{"formula": "Mg2GeO2S2", "sg": "Cm, No. 8", "xc": "GGA-PBEsol", "calculated direct band gap [eV]": 1.041}
{"formula": "Bi4SnTe7", "sg": "P-3m1, No. 164", "case": "under biaxial strain of +1.5% in the (0001) plane", "xc": "GGA-PBE", "calculated direct band gap [eV]": 0.261}
{"formula": "NbTaNaKO6", "sg": "Pmmm, No. 47", "case": "under biaxial strain of -0.8% in the (100) plane", "xc": "GGA-PBEsol", "E(ε) − E(0) [meV/atom]": 2.751, "average in-plane stress (tensile positive) [GPa]": -4.148}
{"formula": "macedonite (lead titanium oxide)", "xc": "GW (G0W0 from PBE)", "calculated direct band gap [eV]": 3.905}
{"formula": "BiRbCs2H6", "sg": "Fm-3m, No. 225", "xc": "r²SCAN", "formation enthalpy [eV atom⁻¹]": -0.03}
{"formula": "YScInN3", "sg": "Pm", "xc": "r²SCAN", "calculated band gap [eV]": 1.59}
{"formula": "SnCaSr", "sg": "Pnma, No. 62", "xc": "r²SCAN", "calculated band gap [eV]": 0.52}
{"formula": "Zr2GeSiO8", "sg": "P-4m2", "case": "+3% biaxial strain in the (100) plane, other dimensions held", "xc": "LDA", "remark": "doubtful", "hole eff. mass (directional harmonic avg.) [mₑ]": 2.381}
{"formula": "TiHfN", "sg": "Cmmm, No. 65", "case": "uniaxial [100] strain of -1%", "xc": "PET-OMat-S (machine-learned potential)", "average volume per atom [Å3/atom]": 13.8}
{"formula": "AlGa7P3As5", "sg": "Pm, No. 6", "case": "+2% biaxial strain in (001), no Poisson relaxation", "xc": "HSE06@PBE", "calculated direct band gap [eV]": 1.439}
{"formula": "Al4SbAs2P", "sg": "P-42m, No. 111", "xc": "PET-OMat-S (machine-learned potential)", "average volume per atom [Å3/atom]": 24.4}
{"formula": "In2AlP2As", "sg": "P3m1", "case": "+3% biaxial strain in the (0001) plane, other dimensions held", "xc": "AM05", "calculated direct band gap [eV]": 0.388}
{"formula": "SnHf3O8", "sg": "P-43m, No. 215", "xc": "GGA-PBE", "Hill-averaged shear modulus GH [GPa]": 40.35, "modulus of elasticity (Hill average) [GPa]": 114.1, "C11 [GPa]": 298.8, "C12 [GPa]": 182.2, "C44 [GPa]": 31.43}
{"formula": "wurtzite cadmium(II) telluride", "xc": "GGA-PBE", "a [Å]": 4.676, "c lattice constant [Å]": 7.665, "ρ [g/cm3]": 5.492, "mean nearest-neighbour (NN) spacing [Å]": 2.866, "expt.": "a = 4.57, c = 7.47 Å (wurtzite, 298 K), density 5.9 g/cm³ (wurtzite, 300 K)"}
{"formula": "rutile tellurium(IV) oxide", "xc": "GGA-PBEsol", "remark": "doubtful", "ρ [g/cm3]": 6.141, "expt.": "TeO2 (phase not stated): density 5.91 g/cm³ (one of two forms listed, form not named)"}
{"formula": "InGaN2", "sg": "P3m1", "case": "+3% biaxial strain in the (11-20) plane", "xc": "r²SCAN", "remark": "doubtful: the gap is so narrow that the bands may be inverted", "hole eff. mass (directional harmonic avg.) [mₑ]": 0.131}